crystal  space group  system  method  remark  theoretical energy band gap [eV]  observed
Sc3Zn4Si2  P-62m  (10-10) surface, 22.2 Å film  LDA  -  0.0  -
L21 GaPd2Sc  -  (110) slab, 6.7 Å slab  HSE06  -  0.0  -
CsLiCdO2  P-1  (010) surface, 11.2 Å film  SCAN+rVV10  -  1.7  -
Al8Si  I4/mmm  -  r²SCAN  -  0.0  -
SnCd3At8  Pm, monoclinic  -  HSE06  -  1.6  -
AlZn2Au2  Cmc21, orthorhombic  (010) slab, 13.7 Å slab  HSE06  -  0.0  -
Al4GaFe5  P4/mmm, tetragonal  (110) slab, 6.0 Å slab  r²SCAN  -  0.0  -
Mg2BaSi2  I4/mmm, tetragonal  (100) slab, 11.5 Å slab  r2SCAN+SOC  -  0.0  -
TaMoSi  P-62m  (10-10) surface, 17.9 Å film  GGA-PBEsol  -  0.0  -
WNb  Cmmm, orthorhombic  (010) slab, 9.1 Å slab  HSE06  -  0.0  -
Ir4Sr3Ba  Pm, monoclinic  -  BEEF-vdW  -  0.0  -
Fe4MnHf5  P4/mmm, tetragonal  (110) slab, 8.8 Å slab  GGA-PBEsol  -  0.0  -
CaMgSn2P4O16  C2/m  -  r²SCAN  -  3.9  -
RhSc4Mg3  P4/mmm, tetragonal  (110) slab, 6.9 Å slab  r2SCAN+D3(BJ)-ATM  -  0.0  -
Nb2Li2Se3S  P3m1, trigonal  -  HSE06  -  1.0  -
CoAsS  Pmn21, orthorhombic  (010) slab, 18.1 Å slab  HISS  -  0.0  bulk CoAsS (cobaltite, Pca21): band gap 0.5 eV
Ta2CuO6  P-1, triclinic  -  HSE06  doubtful: the cells may differ in a second way, such as a distortion that only some of them made, so their differences needn't come from the stated change  3.5  Ta2CuO6 (phase not stated): band gap 2.4 eV (approximate)
Au2Al  Pnma  (001) surface, 17.7 Å film  HSEsol  -  0.0  bulk Au2Al (phase not stated): band gap 0 eV (metallic, no gap)
Bi2SeTe2  C2/m, monoclinic  -  r2SCAN0  -  1.4  Bi2SeTe2 (R-3m): band gap 0.3 eV
BiCuBaTe3  P21/m, monoclinic  -  r2SCAN+SOC  doubtful: the gap is so narrow that the bands may be crossed or inverted  0.1  -
AuBa3  R-3m, rhombohedral  (11-20) slab, 11.5 Å slab  HSE06  -  0.0  -
Hf4TiZn5  P4/mmm  (110) surface, 9.1 Å film  HSE06  -  0.0  -
Pb6S5Te  P2/m  (110) surface, 7.3 Å film  HSE06  -  1.6  -
TaNa3S4  I-42m, tetragonal  (100) slab, 9.2 Å slab  HISS  -  3.0  -
CoRuSc2  P4/mmm, tetragonal  (110) slab, 11.1 Å slab  HSE06  -  0.0  -
InGeTe3  P-31m, trigonal  2D sheet, 4-layer stack  HSE12  -  1.4  -
In2Ti2N  R-3m, rhombohedral  (11-20) slab, 6.2 Å slab  HSE06  -  0.0  -
Ni3Pt3Ti2  Pmmm, orthorhombic  -  WC  -  0.0  -
Pd3AsSe  C2/m, monoclinic  (001) slab, 6.4 Å slab  HSE06  -  0.0  -
Ga3Ni2Co  P4/mmm, tetragonal  (101) slab, 10.7 Å slab  HSEsol  -  0.0  -
Mg4PdZn2  R-3m  (0001) surface, 21.6 Å film  HSE06  -  0.0  -
Sn4CdTe5  I4/mmm, tetragonal  -  HSE06  -  0.0  -